Simulation summary

formula & case & functional & remark & result \\
\hline
clean rutile TiO2(110) & surface Ti atom (bonded to H and 5 O; 1.0 Å below the adsorbate-free surface's top heavy atom) beside the adsorbed product of the step H2 → H* + H* (H2 dissociates at a bond to H), adsorption density 0.87 nm⁻² & r²SCAN ΔSCF on r²SCAN+rVV10 geometries & its calibration, in a metal, may not carry over; the product may have lower forms; less sure, as electrons probably drifted into a level that the hole pulls down; less sure for a transition metal in a compound & Ti 2p3/2 core ionization energy (relative to the vacuum level of the surface with no adsorbate, calibrated using one experimental peak) 463.49 eV \\
bare C54-TiSi2(001) & surface Ti atom (bonded to 8 Si, and to Si of the adsorbate; level with the adsorbate-free surface's top heavy atom; one of 2 alike) beside reacted SiI4 (split into Si (on Si and Ti) and 4 × I (on Ti)), coverage 0.64 per nm² & PBEsol ΔSCF on r²SCAN+rVV10 geometries & its lab check passed, but had no case like this; the thin slab distorts; the surface is metastable, as it has a lower form; its calibration, in a metal, may not carry over; other products may be lower & E_B(Ti 2p3/2) (E_F = 0, calibrated to one experimental line) 453.88 eV \\
orthorhombic Hf0.5Zr0.5O2 capacitor with TiN(111) electrodes and an excess of 5.6 oxygen atoms per nm² & Ti atom (bonded to 5 N at 2.04 to 2.15 Å and 1 O at 2.23 Å; bonded to the added O; 2.3 Å into the electrode from the electrode's outer plane that the polarization points towards) at O on N's site (3.5 Å into the electrode from the electrode's outer plane that the polarization points towards) in a stack & LAK ΔSCF on r²SCAN geometries & atoms' shifts narrowly missed their lab check; one small model of the interface; the oxide has a head-to-head domain wall & Ti 2p3/2 core-electron binding energy (CEBE) from the Fermi level, with one-line calibration to experiment 454.93 eV; Ti 2p CLS vs. the average BE in the defect-free electrode interior -0.09 eV \\
clean TiN(100) & surface Ti atom (bonded to 5 N, and to Cl of the adsorbate; 0.1 Å above the adsorbate-free surface's top heavy atom) beside the adsorbed product of the step ZrCl4 → ZrCl3* + Cl*, adsorption density 0.86 nm⁻² & RPBE ΔSCF on r²SCAN+rVV10 geometries & its lab check passed, but had no case like this; its calibration, in a metal, may not carry over; the product may have lower forms & E_B(Ti 2p3/2) (E_F = 0, calibrated to one experimental line) 455.22 eV \\
monoclinic HfO2(001) sandwiched between Ti3AlC(001) electrodes & Ti atom (bonded to 2 C at 2.12 to 2.17 Å, 1 O at 2.13 Å and 2 Al at 2.78 to 2.92 Å; bonded to the added C; in the electrode's outer plane) at interstitial C (0.5 Å outside the electrode's outer plane) in a stack & LAK ΔSCF on r²SCAN geometries & atoms' shifts narrowly missed their lab check; one small model of the interface; the stack's own moments are left out & Ti 2p3/2 core-electron binding energy (CEBE) from the Fermi level, with one-line calibration to experiment 454.36 eV; Ti 2p CLS vs. the average BE in the defect-free electrode interior 0.24 eV \\
TiN(001)–amorphous SiO2–TiN(001) junction with O added at an areal density of 1.7 nm⁻² & Ti atom (bonded to 4 N at 1.94 to 2.14 Å and 1 O at 2.23 Å; 2.8 Å from the defect's centre; in the electrode's outer plane) at Al on N's site (2.0 Å into the amorphous SiO2 from the electrode's outer plane) in a stack & r²SCAN ΔSCF & atoms' shifts narrowly missed their lab check; one small model of the interface; atoms move off their sites & Ti 2p3/2 core-electron binding energy (CEBE) from the Fermi level, with one-line calibration to experiment 455.08 eV; Ti 2p CLS vs. the average BE in the defect-free electrode interior -0.01 eV \\
hydroxylated monoclinic HfO2(-111), with 2.3 terminal OH and 2.3 bridging OH per nm² & Ti atom (in C6H15O3Ti; bonded to 3 O, and to 2 O of the surface) of the adsorbed product of the step O-Ti(OiPr)3* + H2O → O-Ti(OH)(OiPr)2* + iPrOH (earlier: Ti(OiPr)4 binds at O-H and loses OiPr as iPrOH), coverage 0.76 per nm² & PBEsol ΔSCF on r²SCAN+rVV10 geometries & its lab check passed, but had no case like this; its calibration, in a metal, may not carry over; the product may have lower forms; less sure for a transition metal in a compound & Ti 2p3/2 core ionization energy (relative to the vacuum level of the surface with no adsorbate, calibrated using one experimental peak) 462.15 eV \\